{"formula": "a Ga vacancy near the interface of Al2O3 on GaN(0001)", "case": "0.8 Å into the GaN from interface 1, the Ga face, (0001), of GaN against Al2O3, at a site bonded to 3 N + 1 O", "xc": "HISS", "remark": "one site in one model; the defect moves or rebonds away from this site; includes a wider rearrangement of the stack; not converged with the cell's size; the same calculation in HSE06 missed its lab check", "E_t − E_v (+4/+3), GaN [eV]": 0.72, "E_t − E_v (+3/+2), GaN [eV]": 1.89, "E_t − E_v (+2/-2), GaN [eV]": 2.01}
{"formula": "threefold-coordinated N with a dangling bond (bonded to three Ga) near SiO2/GaN interfaces on polar GaN faces", "case": "1.1 Å into the GaN from interface 2, the N face, (000-1), of GaN against SiO2", "xc": "r²SCAN", "remark": "one site in one model; the same calculation in HSE06 failed its lab check on Si and SiC", "E_t − E_v (0/-1), GaN [eV]": 1.20}